[optB88-vdW//rev-vdW-DF2] CH₂C(C)CHC* → CH₂CCHC* + C* on O-precovered Ru(0001) (9.8 O/nm²), A = 1.02 nm² (remark: the same calculation in rev-vdW-DF2 missed its lab check on clean surfaces' barriers; the barrier may be too high, as the path starts above the reactants' lowest state): energy of the transition state less that on the clean surface, both relative to the gas = 2.48 eV
[rev-vdW-DF2] reaction MoH2Cp2* → MoHCp2* + H* on Mo(110) precovered with 1.1 (Cp) per nm², A = 1.75 nm² (remark: this method missed its lab check on clean surfaces' barriers; the barrier may be far too high, as the path may not begin at the reactant's lowest pose; only an estimate, as no saddle converged; the clean surface's value is doubtful): energy of the transition state less that on the clean surface, both relative to the gas = 0.27 eV